Simulation summary

Task: estimate the r2SCAN-D4/SMD//B3LYP-D4 with 12 explicit outer waters result for the binding of the HO2⁻ anion to [Al(HO2)(H2O)5]²⁺ yielding [Al(HO2)2(H2O)4]⁺ + H2O in water (ligand, in any protonation state: peroxide) (remark: the same calculation in ωB97M-V/SMD missed its lab check; the method's mean absolute error on like measurements is 1.9 log units).
Answer: log K for binding at 25 °C 1.7

Task: estimate the r2SCAN-D4/SMD//B3LYP-D4 with no outer waters result for the reaction [Sc(H2O)7]³⁺ + NH2OH ⇌ [Sc(NH2OH)(H2O)6]³⁺ + H2O in aqueous solution (ligand, in any protonation state: hydroxylamine) (remark: the same calculation in ωB97M-V/SMD missed its lab check; the method's mean absolute error on like measurements is 8.8 log units).
Answer: log K for binding at 25 °C 5.8